Calculated properties

When trigonal Ti$_{6}$O (space group P$\bar{3}$1m, #162) (+1% (11$\bar{2}$0) biaxial strain) is calculated with GFN1-xTB (tight binding), the energy relative to the unstrained cell is 3.178 meV/atom and the mean in-plane stress, positive in tension is 2.322 GPa.
We ran MACE-MPA-0 (machine-learned potential) on MgScIrGe (space group F-43m) and found that its elastic constant C11 is 131.9 GPa, its elastic constant C12 is 142.0 GPa and its elastic constant C44 is 79.33 GPa.
We ran r2SCAN meta-GGA on Nb2Al3 (space group Fdd2) and found that its density of states within about 0.2 eV of the Fermi level is 0.550 states/eV per atom.
When YInO2S (space group P4mm) is calculated with DFT (PBEsol), the bulk modulus is 96 GPa.
When rhombohedral ScNaSe$_{2}$ (space group R3m, #160) is calculated with DFT (PBEsol), the volume is 25 Å³/atom.
We ran BEEF-vdW on orthorhombic Li$_{2}$TlCl$_{3}$ (space group Immm, #71) and found that its calculated smallest direct gap is 4.293 eV.
When rhombohedral BaMgBiBr (space group R$\bar{3}$m, #166) is calculated with DFT (PBEsol) (remark: doubtful), the static dielectric constant is 14.
When tetragonal BaMgBiF (space group P4/nmm, #129) (+2% (001) biaxial strain, out-of-plane dimension fixed) is calculated with DFT (PBEsol), the lowest optical phonon at the zone centre (negative if imaginary) is 51.61 cm⁻¹.
We ran r2SCAN meta-GGA on tetragonal RuNiCuAl$_{3}$ (space group P4mm, #99) and found that its lowest optical phonon at the zone centre (negative if imaginary) is 128.7 cm⁻¹.
When K2PdPt2Te4 (space group Fmmm) is calculated with PET-OMAD-S (machine-learned potential), the highest zone-centre vibration of the computed cell is 220.4 cm⁻¹.
We ran r2SCAN meta-GGA on Ga2BP3 (space group Cmc21) (+0.75% uniaxial strain along [010]) and found that its lattice constant a is 10.87 Å, its lattice constant b is 6.326 Å, its lattice constant c is 5.947 Å, its density is 3.951 g/cm³, its mean distance to the nearest neighbour is 2.110 Å and its shortest distance from P to its first shell of neighbours is 1.987 Å.
We ran BLYP on rhombohedral ordered Ba$_{0.5}$Sr$_{0.5}$F (space group R$\bar{3}$m, #166) (+3% (0001) biaxial strain, out-of-plane dimension fixed) and found that its lowest optical phonon at the zone centre (negative if imaginary) is 61.54 cm⁻¹.
We ran DFT (PBEsol) on hexagonal Y$_{3}$Al$_{4}$Ge$_{2}$ (space group P$\bar{6}$2m, #189) and found that its formation energy is -0.6 eV/atom.
When hexagonal ordered TiSb$_{0.5}$P$_{0.5}$ (space group P6$_{3}$/mmc, #194) is calculated with r2SCAN meta-GGA, the resistivity from phonons at 300 K (in the basal plane) is 33.80 μΩ cm, the resistivity from phonons at 300 K (along c) is 27.70 μΩ cm, the electron-phonon coupling constant λ is 0.138 and the electrons' mean free path at 300 K is 11.74 nm.
When tetragonal Na$_{3}$BiS$_{4}$ (space group I$\bar{4}$2m, #121) (same cell size and shape as Ag$_{3}$BiS$_{4}$) is calculated with HSE06 hybrid DFT, the calculated smallest direct gap is 2.567 eV.
We ran SevenNet-0 (machine-learned potential) on orthorhombic aluminium arsenate (space group Cmmm, #65) and found that its shear modulus (Hill average) is 132.7 GPa, its Young's modulus (Hill average) is 325.7 GPa, its Poisson's ratio (Hill average) is 0.227, its longitudinal speed of sound in a polycrystal is 8.718 km/s, its transverse speed of sound in a polycrystal is 5.180 km/s and its elastic Debye temperature is 812.5 K.
We ran WC on CaGeO (space group P4/nmm) (on the lattice of CaGeN) and found that its calculated band gap is 0.0 eV.
We ran DFT (PBEsol) on tetragonal ZrMoIr$_{6}$ (space group P4/mmm, #123) and found that its calculated band gap is 0.0 eV.
When orthorhombic In$_{4}$AlPAs$_{4}$ (space group Imm2, #44) (P = 1.5 GPa) is calculated with CHGNet 0.3.0 (machine-learned potential), the volume is 27 Å³/atom.
When tetragonal La$_{2}$O$_{2}$BrI (space group P4mm, #99) is calculated with DFT-LDA, the volume is 22 Å³/atom.
We ran PBEsol+DMFT on B2 TiIr and found that its largest lasting moment of a d shell in the paramagnet is 0.189 μB, its largest instantaneous moment of a d shell is 1.586 μB and its mass enhancement of the quasiparticles is 1.110.
Measurements on unstrained RuO2 (tetragonal, P42/mnm) find a = 4.51, c = 3.11 Å and a density of 6970 kg/m³ (298 K). When RuO2 (space group P42/mnm) (-2.25% biaxial strain in the (001) plane) is calculated with r2SCAN meta-GGA, the lattice constant a is 4.380 Å, the lattice constant c is 3.157 Å, the density is 7.299 g/cm³, the mean distance to the nearest neighbour is 1.905 Å, the shortest distance from Ru to its first shell of neighbours is 1.905 Å and the longest distance from Ru to its first shell of neighbours is 1.978 Å.
When KRb3Sr4Bi3As (space group I4mm) is calculated with optPBE-vdW, the electron effective mass is 0.17 m_e.
When tetragonal CsRbH$_{2}$I$_{4}$ (space group I422, #97) is calculated with DFT (PBEsol), the elastic constant C13 is 6.19 GPa, the elastic constant C33 is 11.26 GPa, the elastic constant C44 is 3.98 GPa, the Poisson's ratio (Hill average) is 0.293, the longitudinal speed of sound in a polycrystal is 1.986 km/s and the transverse speed of sound in a polycrystal is 1.074 km/s.
We ran SevenNet-l3i5 (machine-learned potential) on NiVP2 (space group P63/mmc) and found that its volume is 13 Å³/atom.
We ran HSE06+BSE on AlBN2 (space group P-4m2) (+2% biaxial strain in the (001) plane, other dimensions held) and found that its refractive index at 589 nm with excitons is 2.148.
We ran HSE06 hybrid DFT on B2 ruthenium monoaluminide and found that its density of states within about 0.2 eV of the Fermi level is 0.624 states/eV per atom and its mean Fermi velocity is 6.788 10⁵ m/s.
When tetragonal CsAgH$_{2}$I$_{4}$ (space group I422, #97) is calculated with DFT-LDA, the hole mass (harmonic mean over directions) is 0.379 m_e.
We ran B1WC on rhombohedral Br6K2LuRb (space group R3) and found that its calculated smallest direct gap is 5.837 eV.
When rhombohedral Ca$_{2}$PtRh$_{3}$ (space group R$\bar{3}$m, #166) is calculated with r2SCAN meta-GGA, the density is 9.075 g/cm³, the mean distance to the nearest neighbour is 2.811 Å, the lattice constant a is 5.308 Å, the lattice constant c is 13.14 Å and the mean distance from the Rh site to its 6 nearest neighbours is 2.660 Å.
We ran MN15-L on tetragonal Ba$_{2}$HfO$_{4}$ (space group I4/mmm, #139) and found that its calculated smallest direct gap is 3.565 eV.
We ran HSE06 hybrid DFT on monoclinic Rb$_{2}$LiTlI$_{4}$ (space group P2/m, #10) (remark: without LO-TO splitting) and found that its highest zone-center phonon is 146 cm-1.